gaseous MoMeCl5, name: pentachloro(methyl)molybdenum; ωB97M-V//ωB97X-D3(BJ); Cl 3p character of the orbital vacated on vertical ionization 79 %; Mo 4d character of the orbital vacated on vertical ionization 10 %; C 2p character of the orbital vacated on vertical ionization 7 %; root-mean-square radius of the orbital emptied on vertical ionisation 1.9 angstrom
a-Si3N4 surface bearing 4.3 NH2 groups and 4.3 NH groups per nm², reaction N-H* + Hf(MeCp)2Me(OMe) → N-Hf(MeCp)2(OMe)* + CH4 (Hf(MeCp)2Me(OMe) = methoxo(methyl)bis(methylcyclopentadienyl)hafnium) at a full inhibitor layer of acetic acid (bound by AcOH + NH2* → C2H3O2* + NH3; 4.3 per nm²), 1.16 nm² surface unit cell, gas-phase pressure of 10 Pa; transition-state theory on rev-vdW-DF2//r²SCAN+rVV10 (remark: not checked against measurements; a spectator ligand has slipped on or left its metal; its edge-sharing tetrahedra may be unusually reactive; one patch of a glass that a learned potential made; the slab has a lower form; with estimated vibrations); base-10 logarithm of the per-site net rate in s⁻¹ at 150 °C, assuming no competing reactions -28.1; base-10 logarithm of the per-site net rate in s⁻¹ at 250 °C, assuming no competing reactions -23.6; base-10 logarithm of the per-site net rate in s⁻¹ at 350 °C, assuming no competing reactions -20.6
amorphous Al2O3 surface with an OH density of 7.2 nm⁻², reaction O-H* + MoO2Cl2 → O-MoO2Cl* + HCl at a full inhibitor layer of ethanethiol (bound by EtSH + OH* → C2H5S* + H2O; 4.5 per nm²), less one molecule per cell,, 1.11 nm² surface unit cell, gas-phase pressure of 10 Pa; transition-state theory on ωB97M-V//r²SCAN+rVV10 (remark: not checked against measurements; one patch of a glass that a learned potential made; the slab has a lower form; with estimated vibrations); Arrhenius activation energy of the reaction from the adsorbed state at 400 °C 0.72 eV; log10 of the rate constant from the adsorbed state in s⁻¹ at 400 °C 7.9; log10 of the rate constant of the reverse reaction in s⁻¹ at 400 °C 10.2; log10 of the reactive sticking probability at 400 °C -1.7
hexagonal La2O3 [P-3m1], Pd on La's site, with the pure elements as reservoirs; HSE06 (remark: a hybrid suits this metal reservoir poorly; not checked against measurements); charge-state -3 formation energy (EF at the VB maximum) 16.65 eV